Simulation summary

| Compound | Case | Method | Remark | Result |
|---|---|---|---|---|
| dried amorphous SiO2 surface with strained, exposed Si and a free OH density of 1.4 nm⁻² | C atom (in C6H16NSi; bonded to 3 H and C; one of 4 alike) of reacted SiH3(NiPr2) (split into C6H16NSi (on O) and H (on Si)), 0.69 nm⁻² coverage | PBEsol ΔSCF on r2SCAN+rVV10 geometries | its lab check passed, but had no case like this; one small patch, and a learned potential made the glass; the surface is metastable, as it has a lower form; other products may be lower | carbon 1s ionisation energy referred to the adsorbate-free surface's vacuum level after calibration against a single measured line 290.05 eV |
| bare Mo(110) | C atom (in C3H9Si; bonded to 3 H and Si, and to Mo of the surface; one of 2 alike) of the adsorbed product of the step SiHMe3 → SiMe3* + H*, coverage 0.89 per nm² | RPBE ΔSCF on r2SCAN+rVV10 geometries | its lab check passed, but had no case like this; the product may have lower forms | carbon 1s electron binding energy below the Fermi level after calibration against a single experimental peak 283.95 eV |
| adsorbate-free Ru (0001) facet | C atom (bonded to H and 2 C, and to 2 Ru of the surface; one of 3 alike) of intact adsorbed Mo(C6H6)2, 0.99 nm⁻² coverage | PBEsol ΔSCF on r2SCAN+rVV10 geometries | its lab check passed, but had no case like this; partly dissociated, with a bond stretched by over 18%; at best metastable, as a reacted form is lower | carbon 1s electron binding energy below the Fermi level after calibration against a single experimental peak 284.90 eV |
| amorphous Al2O3 with a surface OH density of 7.2 nm⁻² | C atom (in C6H19AlN3; bonded to 3 H and N; C-N 1.45 Å; one of 4 alike) of reacted Al(NMe2)3 (turned into C6H19AlN3 (with H from the slab, on Al and O)), 0.90 nm⁻² coverage | PBEsol ΔSCF on r2SCAN+rVV10 geometries | its lab check passed, but had no case like this; one small patch, and a learned potential made the glass; the surface is metastable, as it has a lower form; other products may be lower | carbon 1s ionisation energy referred to the adsorbate-free surface's vacuum level after calibration against a single measured line 291.11 eV |